{"formula": "Cu2CdSiTe2Se2", "sg": "Fmm2, orthorhombic", "xc": "r²SCAN+rVV10", "isochoric specific heat at 298 K [J/(g K)]": 0.276}
{"formula": "Al(OH)2Cl·2H2O", "sg": "C2/c, monoclinic", "xc": "r²SCAN+rVV10", "isochoric specific heat at 298 K [J/(g K)]": 1.21}
{"formula": "CoRuF6", "sg": "R-3", "xc": "r²SCAN+U", "isochoric specific heat at 298 K [J/(g K)]": 0.601}
{"formula": "Cs2SnS3 (cesium tin sulfide)", "sg": "C2/m, monoclinic", "xc": "r²SCAN+rVV10", "isochoric specific heat at 298 K [J/(g K)]": 0.293}
{"formula": "SiTe", "sg": "Cmc2_1, orthorhombic", "xc": "r²SCAN+rVV10", "isochoric specific heat at 298 K [J/(g K)]": 0.285}
{"formula": "MgZn7Se8 (magnesium zinc selenide)", "sg": "F-43m, cubic", "xc": "r2SCAN", "isochoric specific heat at 298 K [J/(g K)]": 0.338}
{"formula": "Zn2SnGeN4", "sg": "I-4, tetragonal", "xc": "r2SCAN", "isochoric specific heat at 298 K [J/(g K)]": 0.386}
{"formula": "Sc4Ti3O12 (scandium titanium oxide)", "sg": "P1, triclinic", "xc": "r2SCAN", "isochoric specific heat at 298 K [J/(g K)]": 0.683}
{"formula": "Cu2(PO4)F", "sg": "C2/c", "xc": "r2SCAN", "isochoric specific heat at 298 K [J/(g K)]": 0.591}
{"formula": "CsCN7", "sg": "P212121", "xc": "r2SCAN", "isochoric specific heat at 298 K [J/(g K)]": 0.527}
{"formula": "Mg3VO4 (magnesium vanadium oxide)", "sg": "Cmmm, orthorhombic", "xc": "r²SCAN+U", "isochoric specific heat at 298 K [J/(g K)]": 0.794}
{"formula": "Ca3NF3", "sg": "Pm-3m, cubic", "xc": "r2SCAN", "isochoric specific heat at 298 K [J/(g K)]": 0.796}